Simulation summary

amorphous SiO2 with 4.1 OH/nm², band of the bend of OH bonded to Si (one mode per cell) at the reacting site after the step O-H* + O-SiMe2(NMe2)* → (O)2SiMe2* + HNMe2 (earlier: SiMe2(NMe2)2 binds at O-H and loses NMe2 as HNMe2), 1.5 nm² cell / r2SCAN+rVV10 (remark: one small patch, and a learned potential made the glass; the product may have lower forms) / relative weight of the specified vibration in the band 62 %
clean amorphous InGaZnO4 surface, band of the rock of CH3 bonded to two Zn (mixed with the motion of the slab's own bonds; the lower in wavenumber of 2 such; one mode per cell) at the reacting site after the step AlMe2* → AlMe* + Me* (earlier: AlMe3 monomer dissociates at its bond to Me), 1.2 nm² cell / r2SCAN+rVV10 (remark: one small patch, and a learned potential made the glass; the product may have lower forms) / relative weight of the specified vibration in the band 48 %